DFT results

formula & symmetry & case & method & D(E) averaged from about 0.4 eV below to about 0.4 eV above E$_{F}$ [states/eV per atom] & electron spin polarization in an energy window around E$_{F}$ [%] & total spin moment m$_{s}$ of the cell [μ_B] & maximum local spin moment [μ_B] \\
\hline
FeCoNiAl & F-43m, cubic & neutral point defect Ni$_\text{Fe}$, 32 atoms per supercell & HSE06 hybrid DFT & 0.238 & -12.87 & 42.27 & 3.462 \\